We ran r2SCAN meta-GGA on TaNbNi3 [P21/m] (2 + 2 superlattice) and found that its Ta–neighbour distance averaged over the 10 closest atoms is 2.675 Å and its Nb–neighbour distance averaged over the 10 closest atoms is 2.678 Å.